First-principles data

Compound  Space group  System  Theory  Result
WTeO6  R-3  (10-10) surface, 4.4 Å film  HSEsol  electron affinity (EA) 7.51 eV
CoNiAl2  P21  -  r2SCAN  E_form -0.49 eV atom⁻¹